Calculated properties

* Al (Fm-3m), adsorbed atomic Cl on the (111) surface, unreconstructed, with the B step (close-packed, with a triangular microfacet), on the vicinal (332) surface with terraces 13.1 Å wide, one Cl per 8.5 Å of step, with Cl in the terrace's middle, bonded to 1 Al of the terrace: GGA-PBEsol Δz above the unrelaxed top layer of the terrace 2.69 angstrom, closest Cl-Al contact 2.18 angstrom
* P21/c Hf0.25Zr0.75O2 with 12.5% of the cations replaced by Ga, charge-balanced by O vacancies at 3.12% site concentration, σ = 0, single SQS configuration, Zr21Hf7Ga4O62: r²SCAN (remark: not checked against measurements; the polar phase is strongly distorted) energy relative to the polar orthorhombic Pca2_1 phase -45.1 meV per formula unit
* titanium nitride Ti2N (P42/mnm), K diffusion via vacancies, Ti-site substitutional–vacancy pair, vacancy also on the Ti site: r²SCAN (remark: not checked against measurements; the host rearranges differently round the pair and the lone vacancy) solute–vacancy binding enthalpy at 0 K (positive when the pair is bound) 1.43 eV
* HfZrO4 (Pc), Ga on Hf's site next to Y on Hf's site, polar orthorhombic phase, Hf and Zr in alternate (001) planes, charge -1, spin 1/2, about C1 symmetry, nucleus: Zr with 7 O at 2.02 to 2.27 Å, 2.27 Å from the atom with the most spin: r2SCAN on HSE06 geometries (remark: a lower, rearranged state exists) ⁹¹Zr quadrupole coupling constant CQ -33.5 MHz, N↑ − N↓ in the atom's Voronoi cell -0.008 electrons
* beta-Si3N4 (P63/m), Ge_Si–H_i pair, spin-polarized, total moment 1 μB at charge state 0 and 0 μB at charge state -1: r2SCAN + one-dimensional multiphonon theory with HSE06 coupling (remark: it has rearranged away from the named sites; one charge is never the lowest (negative U); such values missed their lab check badly, and real capture can be far faster) direct multiphonon electron capture cross-section at 300 K, charge state 0 1e-23 cm²
* reaction RhCp(CO)2* → Rh(CO)2* + (Cp)* on Rh(211) precovered with 7.9 O per nm², 1.78 nm² of surface per periodic cell: RPBE//rev-vdW-DF2 (remark: the layer rearranges into a higher form than its reference, and a lower one may exist; the clean surface's value is doubtful) ΔETS relative to the clean surface (gas-phase reference for both) 3.57 eV
* gaseous Sc(vinyl)3, name: trivinylscandium: ωB97M-V//ωB97X-D3(BJ) contribution of carbon 2p atomic orbitals to the molecular orbital that loses an electron on vertical ionization 64 %, contribution of scandium 3d atomic orbitals to the molecular orbital that loses an electron on vertical ionization 12 %, contribution of hydrogen 1s atomic orbitals to the molecular orbital that loses an electron on vertical ionization 10 %, contribution of carbon 2s atomic orbitals to the molecular orbital that loses an electron on vertical ionization 9 %, rms radius of the hole orbital for vertical ionization 1.8 angstrom
* m-ZrO2, Ge_Zr–Si_Zr pair, charge +1, C1 symmetry, local vibrational mode: the 2nd highest of 3, mainly a stretch of O-Si: RPBE at r2SCAN's lattice (remark: its lab check passed, but had no case like this) harm. freq. 855 1/cm
* exchange reaction ScHCl2(g) + SiH4(g) → ScH2Cl(g) + SiH3Cl(g): ωB97X-D3(BJ) d(Sc-Cl) for the reacting bond of reactant 1 2.28 angstrom, Mayer bond order in reactant 1 of the Sc–Cl bond involved in the reaction 1.05, q(Sc) (Hirshfeld, reactant 1) 0.71 e, second reactant's reacting Si–H bond length 1.48 angstrom, Mayer bond order of the reacting Si-H bond in the second reactant 0.96, Hirshfeld partial charge on the Si atom of the second reactant 0.29 e
* calcium fluoride CaF2 (Fm-3m), Pt_i center: DD-RSH-CAM (remark: a lower state may be missing; this method missed its lab check on levels) free-to-bound emission linewidth at 300 K (electron capture in charge state +2) 0.97 eV
* amorphous SiO2 terminated with 2.1 OSiMe3 and 2.1 OH per nm², O atom (in C7H6O; bonded to C, and to Si of the surface) of reacted benzaldehyde (turned into C8H9O (with CH3 from the slab, on Si)), coverage 0.69 × 10¹⁴ cm⁻²: r2SCAN on r2SCAN+rVV10 geometries (remark: one small patch, and a learned potential made the glass; the surface is metastable, as it has a lower form; other products may be lower) net Bader charge of the oxygen atom in the ground state -1.39 e, Bader charge of O with the core hole (hole charge included) -0.79 e, ΔN_Bader of the adsorbate (core-hole state minus ground state, overestimates charge transfer) 0.33
* Rh in place of one Si atom 4.2 Å below the Ru/Si-terminated CsCl-type RuSi(110) surface: r2SCAN+rVV10 on rescaled rev-vdW-DF2 geometries (remark: the same calculation in rev-vdW-DF2 missed its lab check on pure metals) energy to replace one silicon atom with rhodium using the elemental solids as reservoirs 2.32 eV
* α-GaN, In_Ga–V_Ga pair, N↑ − N↓ equivalent to 2 μB at q = -1 and 1 μB at q = -2, higher-lying local minimum at q = -2: r²SCAN (remark: such barriers missed their lab check, and real ones can be far lower) Eb (Marcus), hole capture, q = -2 0.72 eV
* Ni atom dissolved interstitially in amorphous SrTiO3, net charge 0, mean of the cells: r²SCAN (remark: not checked against measurements; a learned potential made the glass) diffusion barrier for 10 Å of travel starting at the global-minimum site 1.80 eV
* N diffusion in bulk fcc Ag: r²SCAN (remark: this method missed its lab check) relative stability of substitutional N (energy above the lowest-energy N state there) 0.69 eV, energy of the N interstitial relative to the lowest-energy N configuration there 0.00 eV
* diamond cubic Si (Fd-3m), Au on Si's site next to S on Si's site, net spin 2 μB at charge +1 and 1 μB at charge 0: DD-r2SCAN + one-dimensional multiphonon theory with HSE06 coupling (remark: the spin is unsure; from an extrapolated curve; other routes probably dominate; such values missed their lab check badly, and real capture can be far faster) direct multiphonon-emission cross section for valence-band hole capture at 300 K, q = 0 2.8e-17 cm²
* WSSe bilayer on the AbA BcB-to-AbA CaC sliding path, upper layer S-W-Se and lower layer Se-W-S (bottom to top), biaxial strain of -4%, stacking sequence read from the bottom up, capital letters denote anions: DFT-LDA (remark: not checked against measurements; the LDA lacks long-range dispersion) interlayer binding energy 12.22 meV/Å^2
* monocation [Fe(C2H7O7P2)(H2O)5]⁺ in water solution, octahedral, quintet, ligand bound by 1 phosphoryl O, protonated at alcohol O and phosphoryl O ×3; ligand, in any protonation state: 1-hydroxyethane-1,1-diphosphonate: ωB97M-V/SMD//B3LYP-D4 with no outer waters Wiberg bond order from Fe to the ligand's phosphoryl O 0.23, lowest Fe–H2O bond order (Wiberg) 0.14, max Wiberg BO for Fe–aqua bonds 0.15
* gaseous ZrH4: ωB97X-D3(BJ) dipole moment μ 0.00 D
* titanium carbide TiC (Fm-3m), S trapped at a vacancy of Ti, S environment: 5 Ti + 6 C, off-lattice host C: r²SCAN net Bader charge of sulfur -1.10 e, V_Bader(S) 15.7 Å^3
* a-InGaZnO (In:Ga:Zn = 1:2:1), O atom (bonded to 3 In; 3.22 Å from the defect) at an O vacancy holding one H (charge -1; as H on metal; the missing O was bonded to 2 In, 1 Ga and 1 Zn; nearest metals Zn at 1.9 Å, In at 2.3 Å, In at 2.3 Å, Ga at 2.5 Å and In at 3.4 Å): r²SCAN (remark: such values missed their lab check; a learned potential made the glass; it may ionize in a larger cell; metals trap two of the electrons, and in HSE06 such forms are almost never as stable as charge +1) electric quadrupole coupling constant C_Q of the O-17 nucleus 4.36 MHz, electric-field-gradient (EFG) asymmetry η 0.14
* gaseous Mo(C2Me2)(CO)5⁺, doublet, cation of: (2-butyne)pentacarbonylmolybdenum: ωB97X-D3(BJ) shortest Mo–C bond length (central atom to ligand) 2.077 angstrom, maximum centre-to-ligand Mo–C distance 2.179 angstrom, smallest C–Mo–C bond angle 87 degrees, θ_max(C–Mo–C) 180 degrees, smallest C-Mo-C2Me2 angle 90 degrees, largest C-Mo-C2Me2 angle 180 degrees
* a single Cl adatom on monolayer MoSe2: r2SCAN+rVV10 (remark: this method missed its lab check on barriers) activation energy for adatom hopping along the easiest direction 0.207 eV
* amorphous In-Ga-Zn oxide (In:Ga:Zn = 1:1:2), In atom (with a share of the trapped electrons; neighbours O at 2.11, 2.12 and 2.39 Å; nearest metal Zn at 2.68 Å; 1.38 Å from the defect) at an O vacancy with one H 4.8 Å away (charge -1; as H on metal; the missing O was bonded to 1 In and 2 Zn; the metals nearest to the vacant site are In at 1.4 Å, Zn at 2.0 Å, Zn at 2.5 Å, Zn at 3.1 Å and Zn at 3.3 Å): LAK ΔSCF on r2SCAN geometries (remark: not checked against measurements; a learned potential made the glass; metals trap two of the electrons, and in HSE06 such forms are almost never as stable as charge +1; without the cell's charged background, about 0.2 eV higher per unit of positive charge) In 3d chemical shift in binding energy, referenced to the average of all In sites in the defect-free film -0.59 eV